the study of doping limits (r2SCAN+rVV10, against HSE06's band edges) run on Mg3HgTe4 (space group P-43m) finished: p-type doping limit above the valence-band top = 0.36 eV, n-type doping limit below the conduction-band bottom = 0.03 eV
the study of doping limits (r2SCAN+rVV10, against HSE06's band edges) run on AgHg2InS4 (space group I-4) finished: p-type doping limit above the valence-band top = 0.67 eV, n-type doping limit below the conduction-band bottom = -0.148 eV
the study of doping limits (r2SCAN+rVV10, against HSE06's band edges) run on CdGaSbTe (space group R3m) finished: p-type doping limit above the valence-band top = -0.05 eV, n-type doping limit below the conduction-band bottom = -0.37 eV
the study of doping limits (r2SCAN, against HSE06's band edges) run on BaO3 (space group Aea2) finished: p-type doping limit above the valence-band top = -0.40 eV
the study of doping limits (r2SCAN, against HSE06's band edges) run on Al2CS (space group Pna2_1) finished: p-type doping limit above the valence-band top = 1.12 eV, n-type doping limit below the conduction-band bottom = 0.35 eV
the study of doping limits (r2SCAN, against HSE06's band edges) run on CuAu2SbO4 (space group P1) finished: p-type doping limit above the valence-band top = -0.07 eV
the study of doping limits (r2SCAN+rVV10, against HSE06's band edges) run on AgZnInSe3 (space group C222_1) finished: p-type doping limit above the valence-band top = 0.42 eV, n-type doping limit below the conduction-band bottom = 0.12 eV, higher doping limit = 0.42 eV
the study of doping limits (r2SCAN+rVV10, against HSE06's band edges) run on Sr3BiBr3 (space group I4_132) finished: p-type doping limit above the valence-band top = 0.07 eV, n-type doping limit below the conduction-band bottom = -0.56 eV
the study of doping limits (r2SCAN, against HSE06's band edges) run on Bi6O8S (space group R-3) finished: p-type doping limit above the valence-band top = 1.67 eV
the study of doping limits (r2SCAN+rVV10, against HSE06's band edges) run on Na3OCl (space group Pm-3m) finished: p-type doping limit above the valence-band top = 0.68 eV
the study of doping limits (r2SCAN+rVV10, against HSE06's band edges) run on ordered Mg0.5Zn0.5S (space group I-42d) finished: p-type doping limit above the valence-band top = 0.10 eV, n-type doping limit below the conduction-band bottom = 0.26 eV, higher doping limit = 0.26 eV
the study of doping limits (r2SCAN, against HSE06's band edges) run on Mg8ZnN6 (space group P-1) finished: p-type doping limit above the valence-band top = 1.47 eV, n-type doping limit below the conduction-band bottom = -0.07 eV
the study of doping limits (r2SCAN+rVV10, against HSE06's band edges) run on Tl2SnSe5 (space group I4/mcm) finished: p-type doping limit above the valence-band top = -0.34 eV
the study of doping limits (r2SCAN, against HSE06's band edges) run on Ca3SbBO3 (space group P6_3/mmc) finished: p-type doping limit above the valence-band top = -0.16 eV
the study of doping limits (r2SCAN, against HSE06's band edges) run on Ga3SiCN3 (space group Pmn21) finished: p-type doping limit above the valence-band top = 1.91 eV, n-type doping limit below the conduction-band bottom = 0.94 eV, higher doping limit = 1.91 eV
the study of doping limits (r2SCAN+rVV10, against HSE06's band edges) run on alpha-molybdenum trioxide finished: p-type doping limit above the valence-band top = 1.20 eV